1. orthorhombic SrZrCu10 [Pmmm, #47], Pd dopant on a Cu site (PdCu) (site 2 of 5), substituted fraction x = 1/20: optB88-vdW (remark: doubtful: it includes the strain energy of another functional's geometry) ΔE_sub -0.89 eV